Simulation summary

formula, symmetry, system, functional, remark, result
MgZn3Se4, P-43m, "Hf on Mg's site, an ordered alloy", DD-RSH-CAM, -, "E_ZPL (hole capture, initial charge +1) 2.21 eV; E_rel (h⁺ capture at q = +1) 0.34 eV; ⟨ħω⟩ (h⁺ capture, initial q = +1) 25 meV; HR factor S, lower limit (h⁺ capture, charge state +1) 13.3; classical hole capture barrier from the configuration coordinate diagram (initial charge +1) 2.63 eV; emission peak energy for radiative hole capture in charge state +1 1.88 eV"
amorphous indium zinc oxide with an atomic In:Zn ratio of 2:1, -, "In atom (bonded to 5 O; to 6 O without the defect; 2.67 Å from the defect) at an O vacancy (charge +2; the missing O was bonded to 2 In and 2 Zn; nearest metals Zn at 2.1 Å, In at 2.4 Å, Zn at 2.5 Å, In at 2.7 Å and In at 3.2 Å)", LAK on r2SCAN geometries, "such values missed their lab check, which had only other elements; a learned potential made the glass; the sign means little, as η is near 1", ¹¹⁵In quadrupolar coupling constant C_Q 155 MHz
the reaction MoF5(g) + 17/12 Si3H8(g) → MoSi2(s) + 1/4 SiF4(g) + 2 SiF2(g) + 17/3 H2(g), -, -, r2SCAN+rVV10//rev-vdW-DF2, "this method missed its lab check, putting depositions too far uphill", "reaction energy (electronic) -4.35 eV; free energy change of the reaction at 200 °C, 1 bar of each gas -7.37 eV; free energy change of the reaction at 300 °C, 1 bar of each gas -7.93 eV; free energy change of the reaction at 400 °C, 1 bar of each gas -8.49 eV"
isolated Fe atom adsorbed at the B-type ledge of Au(111) (triangular microfacet geometry), -, -, transition-state theory on PBEsol with r2SCAN+rVV10's prefactor, the same calculation in r2SCAN+rVV10 missed its lab check on barriers, k_edge per path for hopping along the step foot (T = 25 °C) 280000 s⁻¹; k_edge per path for hopping along the step foot (T = 100 °C) 7.2e+06 s⁻¹; k_edge per path for hopping along the step foot (T = 250 °C) 3e+08 s⁻¹; k_edge per path for hopping along the step foot (T = 400 °C) 2.4e+09 s⁻¹
tantalum carbide, Fm-3m, "substrate-free layer, 1.12 nm thick, parallel to the (100) plane, 5 atomic layers, 300 K, current along [001]", PBEsol on rescaled r2SCAN geometries, not checked against measurements, Sharvin conductance per width G_Sh/W at a Fermi-level offset of -0.2 eV 13.5 G₀/nm; Sharvin conductance per width G_Sh/W at a Fermi-level offset of -0.1 eV 13.8 G₀/nm; Sharvin conductance per width G_Sh/W at a Fermi-level offset of +0.1 eV 13.8 G₀/nm; Sharvin conductance per width G_Sh/W at a Fermi-level offset of +0.2 eV 13.9 G₀/nm
α-cristobalite SiO2(101) with a single-silanol density of 4.9 nm⁻², -, "band of the rock of CH3 bonded to Si (the 3rd highest in wavenumber of 3 such; one mode per cell) at the reacting site before the step O-SiMe3* + GaMe3 → O-GaMe2* + SiMe4 (earlier: SiMe3(NMe2) binds at O-H and loses NMe2 as HNMe2), 1.6 nm² cell", rev-vdW-DF2, "such values missed their lab check in r2SCAN+rVV10; less sure, as it couples to atoms that were held", vibrational frequency in the harmonic approximation 659 cm⁻¹
near-interface V_O–N defect in an a-SiO2/ML MoS2 stack, -, 1.8 Å into the amorphous SiO2 from interface 1, r2SCAN+rVV10, one site in one model; shallow levels aren't counted, stable charge state with the Fermi level at the VBM of monolayer MoS2 0.00 e; energetically favored charge state for a Fermi energy at the bottom of the conduction band of single-layer MoS2 -1 e
Si(111) surface with each topmost Si atom bonded to one H atom, -, "etch step (*Si)2SiBr2 → the surface without it + SiBr2(g) (SiBr2 leaving; once the site has reacted with 1 HBr), 1.15 nm² cell", r2SCAN+rVV10, this method missed its lab check on barriers; the saddle may be that of another motion, "ΔE‡ 2.68 eV; reverse activation energy relative to the adsorbed products 0.20 eV; maximum energy increase from any state to any later state along the reaction path, counting desorption 3.07 eV"
"In-Ga-Zn oxide (amorphous, 4:1:1 metal atomic ratio)", -, "In atom (bonded to 5 O at 2.02 to 2.22 Å), defect-free, quenched sample 5", LAK on r2SCAN geometries, "such values missed their lab check, which had only other elements; a learned potential made the glass", ¹¹⁵In quadrupolar coupling constant C_Q 151 MHz
reaction Ni(tmeda)Cl2(g) + HCHO(g) → Ni(s) + tmeda(g) + CO(g) + 2 HCl(g), -, tmeda: tetramethylethylenediamine, rev-vdW-DF2, "this method missed its lab check, putting depositions too far uphill", "reaction energy (electronic) 1.06 eV; free energy change of the reaction at 200 °C, 1 bar of each gas -0.70 eV; free energy change of the reaction at 300 °C, 1 bar of each gas -1.01 eV; free energy change of the reaction at 400 °C, 1 bar of each gas -1.32 eV"
amorphous InGaZnO4 of low density (5.53 g/cm³), -, "O atom (bonded to 3 In and 1 Zn; 2.89 Å from the defect) at an O vacancy with one H 2.7 Å away (charge -1; as H on metal; the missing O was bonded to 1 Ga and 2 Zn; the metals nearest to the vacant site are Ga at 1.4 Å, Zn at 1.8 Å, Ga at 2.9 Å, Zn at 3.4 Å and Ga at 3.7 Å)", HSE06 on r2SCAN geometries, "such values missed their lab check; a learned potential made the glass; metals trap two of the electrons, and in HSE06 such forms are almost never as stable as charge +1", ¹⁷O NMR quadrupolar coupling parameter C_Q -2.50 MHz
iridium monosilicide, Pnma, "vacancy-assisted Pt migration, on Si's site, paired with a vacancy of Si, axes b < a < c, rich limits set by the pure elements or spontaneous vacancies, ignoring other compounds", r2SCAN, this method missed its lab check; an upper bound; diffusion in real samples may be far faster, activation energy for diffusion including vacancy formation in the iridium-rich limit 2.32 eV; activation energy for diffusion including vacancy formation in the silicon-rich limit 3.78 eV
iridium, Fm-3m, "random distribution of Sb on the Ir sublattice, 12.0 per 100 lattice sites, atoms at rest, averaged over directions", LDA + Kubo-Greenwood on PBEsol geometries, -, residual resistivity ρ_0 56.9 μΩ-cm; residual electrical resistivity normalized by defect concentration 4.7 μΩ cm per % of sites
initially clean W(110) surface with F at a coverage of 7.1 × 10¹⁴ cm⁻², -, "recoil ejection of WF2 from the surface, kick along the outward normal to the group WF2 as a whole with ligands that it shared with its neighbours, which has 10 W-W and 3 F-W bonds to the surface and whose W lies 1.55 Å below the highest atom, 0.85 nm² cell at 0 K, one trajectory after a recoil of 12.25 eV", r2SCAN molecular dynamics, -, highest force resisting detachment of WF2 from the surface 5.21 eV/Å; Δz(WF2) at peak force 0.520 angstrom; polar angle of the WF2 flight direction upon escape from the surface 34 degrees; in-plane COM kinetic energy of the outgoing WF2 as it escapes the surface 0.30 eV; internal (rotational + vibrational) kinetic energy of the ejected WF2 as it comes clear 0.31 eV; E_kin of the slab at the instant the ejected WF2 clears the surface 1.21 eV
near-interface V_S–O defect in an a-HfO2/ML MoS2 stack, -, 1.5 Å into the monolayer MoS2 from interface 1, r2SCAN+rVV10, one site in one model; shallow levels aren't counted, stable charge state across the band gap of monolayer MoS2 0.00 e
pristine rutile GeO2(110), -, "etch step *OH + *OH → *O + H2O(g) (H2O forming from OH and a neighbouring OH; once the site has reacted with 2 HF), 1.07 nm² cell", HSE06-D3(BJ)//r2SCAN+rVV10, not checked against measurements; sensitive to the slab's thickness; the initial surface may have a lower form, ΔE‡ 2.18 eV; reverse activation energy relative to the adsorbed products 0.79 eV
gaseous MoF5(NiPr2), -, name: (diisopropylamido)pentafluoromolybdenum, G0W0@ωB97X-D3(BJ)//ωB97X-D3(BJ), not checked against measurements, "electron binding energy of occupied level 19, numbered downward from the highest with degenerate levels taken together 17.1 eV; electron binding energy of occupied level 20, numbered downward from the highest with degenerate levels taken together 17.7 eV; electron binding energy of occupied level 21, numbered downward from the highest with degenerate levels taken together 17.7 eV; electron binding energy of occupied level 22, numbered downward from the highest with degenerate levels taken together 19.3 eV; electron binding energy of occupied level 23, numbered downward from the highest with degenerate levels taken together 20.8 eV; electron binding energy of occupied level 24, numbered downward from the highest with degenerate levels taken together 23.1 eV"
amorphous indium zinc oxide with an atomic In:Zn ratio of 1:3, -, "In atom (bonded to 5 O; to 4 O without the defect; 3.93 Å from the defect) at interstitial H (charge -1; as H on metal; nearest metals Zn at 1.6 Å, Zn at 1.7 Å, Zn at 2.8 Å, Zn at 3.1 Å and Zn at 3.2 Å)", r2SCAN, "not checked against measurements; a learned potential made the glass; usually not the lowest form at this charge; includes a lasting rearrangement of the glass; without the cell's charged background, about 0.2 eV higher per unit of positive charge; with the core hole its sign may differ", "In 1s BE shift (initial state only) vs. mean In BE of the defect-free film -0.04 eV; ΔE_B(In 1s, initial state) with respect to the same site in the defect-free cell -0.40 eV"
bare Cu(110) surface, -, "ordered monolayer of the thiol C12H26S (R-SH → RS* + ½ H2, R = dodecyl), 5.58 molecules per nm², 1 per cell", r2SCAN+rVV10 on rev-vdW-DF2 geometries, this kind of calculation missed its lab check; without the metal adatoms that real thiolates bind; such changes were mostly too negative; a thicker slab binds a little more weakly, WF shift vs. uncoated substrate -0.66 eV
monoclinic (P21/c) ZrO2 with Ba on 3.12% of the cation sites and W on 3.12% of the cation sites, -, "stress-free, one quasi-random Zr30BaWO64 cell", LDA, not checked against measurements, average high-frequency dielectric constant ε_∞ 5.42
free-standing (001) slab of monoclinic (P21/c) Hf0.5Zr0.5O2 with 6 cation layers, -, "Hf and Zr in alternate planes, 2×1 cell, bare, doped with 1 Ce for Hf per 53 Å² cell, dopants in the outermost cation layer at the face with the lower vacuum level before doping", LDA on r2SCAN+rVV10 geometries, the same calculation in r2SCAN+rVV10 missed its lab check, "Ce segregation energy from the middle of the slab, negative values favourable -1.003 eV per Ce"
cubic indium oxide, -, "Te_O, charge +1, spin 1/2, about C1 symmetry, nucleus: O with 4 In at 2.14 to 2.28 Å, 3.36 Å from the atom with the most spin", HSE06, this charge is never the stable one, smallest-magnitude principal value of the ¹⁷O hyperfine tensor -37.2 MHz; ¹⁷O A-tensor eigenvalue of intermediate magnitude -38.0 MHz; principal component of A(¹⁷O) with the largest absolute value -63.8 MHz; A_iso^core(¹⁷O) 6.46 MHz
cassiterite (tin dioxide), -, "Ni_Sn, charge -1, spin 3/2, about D2h symmetry, nucleus: Sn with 6 O at 2.06 to 2.07 Å, 5.74 Å from the atom with the most spin, mean of 8 alike", HSE06, the ground state is unsure; the isotropic part lacks core polarization, Fermi contact term of the ¹¹⁹Sn hyperfine interaction 1.86 MHz; A_dip(¹¹⁹Sn) (A∥ = A_iso + 2A_dip) -0.15 MHz
alpha-alumina, -, "nearest-neighbor Hf_Al–V_O pair, charge 0, spin 1/2, about C1 symmetry, nucleus: O with 4 Al at 1.85 to 2.02 Å, 3.27 Å from the atom with the most spin", PBEsol on HSE06 geometries, -, isotropic part of the ¹⁷O hyperfine tensor -29.8 MHz; electron–nuclear dipolar coupling constant T for ¹⁷O (A∥ = A_iso + 2T) -5.08 MHz; ¹⁷O quadrupolar coupling constant C_Q 2.11 MHz; spin-up minus spin-down electron count in the atom's Voronoi cell 0.045 electrons